First-principles data

We ran PET-OMat-S (machine-learned potential) on a (001)-oriented surface of Ti2TaCo3 in Imma, no. 74 (11.8 Å film) and found that its surface energy is 2.04 J/m². When the (110) surface of Heusler MgNi2In in Fm-3m (6.5 Å film) is calculated with DFT (PBEsol), the surface energy is 1.34 J/m². We ran DFT (PBEsol) on a (11-20)-oriented surface of ScCo2ZnGe2 in P-3m1, no. 164 (4.0 Å film) and found that its surface energy is 1.70 J/m². When a (11-20)-oriented surface of CrRh3 in P-6m2, no. 187 (8.0 Å film) is calculated with MACE-MPA-0 (machine-learned potential), the surface energy is 2.49 J/m². We ran DFT (PBEsol) on a (100)-oriented surface of MgIn2Ga2 in P4/mbm, no. 127 (7.2 Å film) and found that its surface energy is 0.67 J/m². When a (110)-oriented surface of Ir3ZnGa2 in P4/mmm, no. 123 (8.5 Å film) is calculated with TM (remark: doubtful: it includes the strain energy of another functional's geometry), the surface energy is 2.22 J/m². We ran MACE-MPA-0 (machine-learned potential) on the (010) surface of Cs2PbZn2S4 in C2/m (8.1 Å film) and found that its surface energy is 0.27 J/m². When a (11-20)-oriented surface of AcCuF6 in R-3m, no. 166 (7.1 Å film) is calculated with r2SCAN meta-GGA, the surface energy is 0.43 J/m².